First-principles data

Ti₂Se [#12]
functional: DFT-r2SCAN
ΔHf: -0.90 eV atom⁻¹

tristrontium diarsenide (Sr₃As₂) [#164]
functional: DFT-r2SCAN
remark: doubtful: it relaxed to a cell whose proportions differ from the given one's by over 8%
ΔHf: -1.33 eV atom⁻¹
observed: Sr3As2 (phase not stated): formation enthalpy -147.3 kcal/mol (298 K)

TiPSe [#71]
functional: r²SCAN+SOC
remark: doubtful: it includes the strain energy of another functional's geometry
ΔHf: -1.06 eV atom⁻¹

NiMgP [#129]
functional: DFT (LDA)
remark: doubtful: it includes the strain energy of another functional's geometry
ΔHf: -0.68 eV atom⁻¹

MnWTa₂ [#123]
functional: DFT-r2SCAN
ΔHf: -0.06 eV atom⁻¹

Ba₃Si₂As₄ [#15]
functional: DFT (LDA)
remark: doubtful: it includes the strain energy of another functional's geometry
ΔHf: -0.90 eV atom⁻¹

PtMnSe₄ [#12], 2D sheet, 1 monolayer
functional: r²SCAN+rVV10
remark: not the ground state
ΔHf: -0.46 eV atom⁻¹

ordered Ta₀.₅Nb₀.₅C [#129]
functional: MACE-MPA-0 (machine-learned potential)
ΔHf: -0.59 eV atom⁻¹

GaMn₂Mo [#225]
functional: optB86b-vdW
remark: doubtful: it includes the strain energy of another functional's geometry
ΔHf: 0.08 eV atom⁻¹

AuPd₃Ni₃La₂ [#8]
functional: DFT-PBEsol
ΔHf: -0.51 eV atom⁻¹

Pt₅PdW₂ [#21]
functional: DFT-r2SCAN
ΔHf: -0.22 eV atom⁻¹

SrRuIrSi2 [I-4m2]
functional: DFT (LDA)
remark: doubtful: it includes the strain energy of another functional's geometry
ΔHf: -0.82 eV atom⁻¹

MgHg2Te3 [Cc]
functional: DFT-r2SCAN
ΔHf: -0.47 eV atom⁻¹

AlCuSSe [#9]
functional: MS2
remark: doubtful: it includes the strain energy of another functional's geometry
ΔHf: -0.75 eV atom⁻¹

Cu₂EuSi₂ [#139]
functional: PET-OMat-S (machine-learned potential)
ΔHf: -0.49 eV atom⁻¹

ordered PbSe₀.₃₇₅S₀.₃₇₅Te₀.₂₅ [#22]
functional: PET-OMat-S (machine-learned potential)
ΔHf: -0.49 eV atom⁻¹